Calculated properties

[r2SCAN+rVV10] 1L-PtTe2 on a Co(10-10) electrode: rigid work of separation = 1.611 J/m^2, monolayer–substrate separation = 2.126 Å, contact work function = 4.801 eV, ΔE_vac on adding the sheet = -0.177 eV
[r2SCAN+rVV10] 1L-WSe2 on a Fe(110) electrode: rigid work of separation = 1.168 J/m^2, monolayer–substrate separation = 2.362 Å, contact work function = 4.920 eV, ΔE_vac on adding the sheet = -0.672 eV
[r2SCAN+rVV10] 1L-ZrNCl on an Ag(100) electrode: rigid work of separation = 0.431 J/m^2, monolayer–substrate separation = 2.878 Å, contact work function = 4.310 eV, ΔE_vac on adding the sheet = 0.387 eV
[r2SCAN+rVV10] 1L-PbI2 on a NiSi2(111) electrode: rigid work of separation = 0.238 J/m^2, monolayer–substrate separation = 3.408 Å, contact work function = 4.616 eV, ΔE_vac on adding the sheet = -0.244 eV
[r2SCAN+rVV10] 1L-ZrS3 on a TiN(100) electrode (remark: the sheet didn't stay whole): rigid work of separation = 2.598 J/m^2, monolayer–substrate separation = 2.587 Å, contact work function = 2.832 eV, ΔE_vac on adding the sheet = 2.341 eV
[r2SCAN+rVV10] 1L-WSSe (S side down) on a Ti2CCl2 electrode: rigid work of separation = 0.307 J/m^2, monolayer–substrate separation = 3.168 Å, contact work function = 4.622 eV, ΔE_vac on adding the sheet = -0.562 eV
[r2SCAN+rVV10] 1L-MoSi2N4 on a Nb(110) electrode: rigid work of separation = 0.483 J/m^2, contact work function = 4.656 eV, ΔE_vac on adding the sheet = -1.068 eV
[r2SCAN+rVV10] 1L-InSe on a Cr(110) electrode (remark: the sheet didn't stay whole): rigid work of separation = 3.919 J/m^2, monolayer–substrate separation = 1.941 Å, contact work function = 5.041 eV, ΔE_vac on adding the sheet = 0.068 eV
[r2SCAN+rVV10] 1L-SnO on a Ti(11-20) electrode (remark: the sheet didn't stay whole): rigid work of separation = 2.747 J/m^2, monolayer–substrate separation = 2.237 Å, contact work function = 3.316 eV, ΔE_vac on adding the sheet = 0.573 eV
[r2SCAN+rVV10] 1L-WSe2 on a Mo(100) electrode: rigid work of separation = 1.496 J/m^2, monolayer–substrate separation = 2.406 Å, contact work function = 3.918 eV, ΔE_vac on adding the sheet = 0.185 eV
[r2SCAN+rVV10] 1L-phosphorene on a Ti3C2Cl2 electrode: rigid work of separation = 0.281 J/m^2, monolayer–substrate separation = 3.385 Å, contact work function = 4.533 eV, ΔE_vac on adding the sheet = 0.097 eV
[r2SCAN+rVV10] monolayer SnSe on Ti3C2Cl2: rigid work of separation = 0.275 J/m^2, monolayer–substrate separation = 3.368 Å, contact work function = 4.519 eV, ΔE_vac on adding the sheet = 0.004 eV